Computed values

## a shorted capacitor of polar (Pca21) Hf0.5Zr0.5O2 (111) between Pt(111) electrodes, 6 cation planes thick, ordered alloy, fcc Pt strained to fit the film, abrupt single-domain model, polarization counted from cubic fluorite, with 1 O removed for each outermost cation at its top interface, polarized away from the top interface, at the interface that the polarization points toward
r²SCAN+rVV10 results
remark: not checked against measurements
density of atomic contacts across the interface between film-side O and electrode-side Pt: 4.4 per nm²
shortest contact distance between film O and electrode Pt atoms: 2.06 angstrom
mean contact distance d(O_film–Pt_electrode): 2.07 angstrom
density of atomic contacts across the interface between film-side Hf and electrode-side Pt: 15.5 per nm²
shortest contact distance between film Hf and electrode Pt atoms: 2.81 angstrom
mean contact distance d(Hf_film–Pt_electrode): 3.30 angstrom